DFT results

DD-RSH-CAM predicts that F_i in B-niobium pentoxide (remark: the guest may have taken a host atom's site) has a distance from the F atom to its nearest neighbour, Nb (charge +4) of 2.02 Å, a distance from the F atom to its nearest neighbour, Nb (charge +3) of 2.01 Å, a distance from the F atom to its nearest neighbour, Nb (charge +2) of 2.02 Å and a distance from the F atom to its nearest neighbour, Nb (charge +1) of 2.00 Å.